PBEsol predicts that HfCu$_{2}$MgTe$_{4}$ (space group I$\bar{4}$2m, #121) (remark: without LO-TO splitting) has a maximum zone-center phonon frequency (no LO-TO splitting) of 244 cm^-1. PET-OMat-S (machine-learned potential) predicts that Fe$_{2}$ReSi (space group Fm$\bar{3}$m, #225) (remark: without LO-TO splitting) has a maximum zone-center phonon frequency (no LO-TO splitting) of 283 cm^-1. PBEsol gives NiCo$_{2}$Cu (space group I$\bar{4}$m2, #119) (remark: without LO-TO splitting) a maximum zone-center phonon frequency (no LO-TO splitting) of 281 cm^-1. PET-OMat-S (machine-learned potential) gives MoCuSr$_{3}$O$_{6}$ (space group C2/c, #15) (remark: without LO-TO splitting) a maximum zone-center phonon frequency (no LO-TO splitting) of 632 cm^-1. rVV10 gives HfVSe3Te (space group P3m1) (remark: without LO-TO splitting) a maximum zone-center phonon frequency (no LO-TO splitting) of 251 cm^-1. MACE-MPA-0 (machine-learned potential) gives YSc2InN4 (space group P2/m) (remark: without LO-TO splitting) a maximum zone-center phonon frequency (no LO-TO splitting) of 583 cm^-1. PET-MAD-S 1.6 (machine-learned potential) gives TaAsS (space group Immm, #71) (remark: without LO-TO splitting) a maximum zone-center phonon frequency (no LO-TO splitting) of 328 cm^-1. PET-MAD-S 1.6 (machine-learned potential) predicts that CaFr$_{4}$P$_{2}$ (space group R$\bar{3}$m, #166) (remark: without LO-TO splitting) has a maximum zone-center phonon frequency (no LO-TO splitting) of 317 cm^-1. SevenNet-0 (machine-learned potential) predicts that Cd$_{7}$Pt$_{3}$ (space group Im$\bar{3}$m, #229) (remark: without LO-TO splitting) has a maximum zone-center phonon frequency (no LO-TO splitting) of 172 cm^-1. PET-OMat-S (machine-learned potential) predicts that Sn$_{3}$In$_{3}$Au$_{4}$ (space group P2/c, #13) (remark: without LO-TO splitting) has a maximum zone-center phonon frequency (no LO-TO splitting) of 132 cm^-1. PET-OMat-S (machine-learned potential) predicts that SrPtAl (space group P213) (remark: without LO-TO splitting) has a maximum zone-center phonon frequency (no LO-TO splitting) of 318 cm^-1. PET-MAD-S 1.6 (machine-learned potential) gives PtAgF6 (space group R-3) (remark: without LO-TO splitting) a maximum zone-center phonon frequency (no LO-TO splitting) of 578 cm^-1.